Q: What does ωB97M-V//r2SCAN+rVV10 with a CCSD(T) cluster correction give for the etch step (*O)2Si(OH)2 + HF(g) + NH3(g) → (*O)SiF(OH)2 + *OH + NH3(g) (HF breaking the Si-O back bond, with NH3 as the proton's relay) on amorphous SiO2 with 4.1 OH per nm² (at a site where one Si atom starts bonded to O at 1.60, O at 1.63, O at 1.64, O at 1.64 Å, 1.45 nm² cell) (remark: not checked against measurements; a proton is already shared or passed in the adsorbed state; one patch of a glass that a learned potential made; one site of one small amorphous model; the surface is metastable, as it has a lower form)?
A: The joint adsorption energy of both molecules prior to reaction, with negative values for bound states is -1.54 eV.

Q: What does r2SCAN+rVV10 give for the etch step (*N)2(*NH)Si(CH3) + HF(g) + H2O(g) → (*N)2(*NH)SiF + CH4(g) + H2O(g) (HF replacing CH3, with H2O as the proton's relay) on (0001) surface of β-Si₃N₄ terminated by NH₂ (6.0 nm⁻²) and NH (6.0 nm⁻²) (1.50 nm² cell) (remark: not checked against measurements; a proton is already shared or passed in the adsorbed state)?
A: The simultaneous adsorption energy of both reactant molecules (below zero when bound) is -1.45 eV.